First-principles data

According to PBEsol, a neutral Ti vacancy in TiMoAl6 (P4/mmm) (32-atom cell, from the pure elements) has a defect formation energy of 2.86 eV.
According to rev-vdW-DF2, Pt2 S3 Se3 V1 (Cm) has a volume of 19.6 Å³ per atom.
At the r2SCAN level, the intermetallic Pd2Ni3 (10-11) surface (R-3m) (t_film = 9.0 Å) shows a density of states within about 0.2 eV of the Fermi level of 0.955 states/eV per atom, a spin polarisation near the Fermi level of -61.10 % and a largest spin moment on one atom of 0.953 μB.
At the r2SCAN level, a neutral Cu interstitial in AgCu8Se6 (R-3) (30-atom cell) shows a density of states within about 0.4 eV of the Fermi level of 0.486 states/eV per atom.
At the PBEsol level, a (010) slab of francium silver sulfide (FrAgS) (Cmcm) (t_film = 13.7 Å) shows an ionization potential of 3.52 eV.
At the r2SCAN level, the Ge1 Ru1 Si1 (001) surface (P4/nmm) (t_film = 10.7 Å) shows a mean distance to the nearest neighbour of 2.489 Å, a distance between the film's outermost nuclei of 9.113 Å and a shortest distance between two atoms of 2.402 Å.
According to LDA, intermetallic Ag12InSn2 (I4/m) has a density of states within about 0.4 eV of the Fermi level of 0.271 states/eV per atom.
At the r²SCAN+SOC level, the (100) surface of SrRuGe3 (I4mm) (6.6 Å film) shows a work function of 3.89 eV.
According to MVS, intermetallic HfNbMn2 (P4/mmm) has a density of states within about 0.2 eV of the Fermi level of 1.063 states/eV per atom, a mean Fermi velocity of 3.773 10⁵ m/s, a spin polarisation near the Fermi level of -25.75 % and a largest spin moment on one atom of 2.137 μB.
According to HSE03, a neutral Ga-on-Pt antisite in Pt3In8Ga (Pm-3m) (24-atom cell) has a density of states within about 0.4 eV of the Fermi level of 0.277 states/eV per atom.
According to r2SCAN, cadmium incorporated on the indium sublattice (CdIn) (next to 4 Sb) in In3 N1 Sb2 (I-4m2) (on 1 of 15 sublattice sites) has a substitution energy of 0.38 eV.
According to HSE06, N substituting for O in Ca4PdO6 (R-3c) (1 in 24) has a theoretical widest gap near the Fermi level of 2.523 eV, a theoretical gap between filled and empty levels of 2.523 eV, a net spin moment of the cell of 1 μB and a largest spin moment on one atom of 0.698 μB.
According to HSE06+D3, an isolated sheet of indium bismuth sulfide (InBiS) (C2/m) (5 monolayers) has an ionization potential of 5.10 eV.
According to r2SCAN, a (11-20) slab of scandium sulfide (ScS) (P63/mmc) (t_film = 9.0 Å) has a density of states within about 0.4 eV of the Fermi level of 0.607 states/eV per atom.
At the LDA level, the (110) surface of NiPS (Pca21) (7.7 Å film) (remark: doubtful: it includes the strain energy of another functional's geometry) shows a surface energy of 1.20 J/m².
At the HLE17 level, the As1 Te2 (0001) surface (P-3m1) (t_film = 10.9 Å) shows a theoretical band gap of 0.00 eV.
At the LDA level, the intermetallic Mg2In7 (10-11) surface (P-31m) (t_film = 8.4 Å) shows a work function of 3.96 eV.
At the PBEsol level, rhodium platinum silicide (RhPtSi) (F-43m) shows a density of states within about 0.4 eV of the Fermi level of 0.329 states/eV per atom.
According to r²SCAN+rVV10, Zr substituting for V (site 2 of 3) in Ba5V5O14 (P-3m1) (1 in 5) (remark: doubtful) has a substitution energy of -1.48 eV.
According to LDA, an isolated sheet of Pt1 Se4 Te1 (P-1) (3 monolayers) has an ionization potential of 5.29 eV.
At the mBEEF level, Hf4 S1 Se1 Zr2 (Amm2) shows a density of states within about 0.4 eV of the Fermi level of 0.549 states/eV per atom.
At the vdW-DF level, strontium incorporated on the barium sublattice (SrBa) (site 1 of 2) in sodium barium ruthenium oxide (NaBa3Ru2O9) (P-3m1) (on 1 of 6 sublattice sites) (remark: doubtful: it includes the strain energy of another functional's geometry) shows a substitution energy of 0.16 eV.
According to PBEsol, hafnium incorporated on the magnesium sublattice (HfMg) in magnesium oxide (MgO) (on 1 of 27 sublattice sites) has a substitution energy of 4.37 eV.
At the DD-r²SCANH level, tantalum incorporated on the lutetium sublattice (Ta_Lu) in scheelite-type LuVO4 (on 1 of 4 sublattice sites) shows a theoretical gap between filled and empty levels of 1.664 eV, a net spin moment of the cell of 2 μB and a largest spin moment on one atom of 0.968 μB.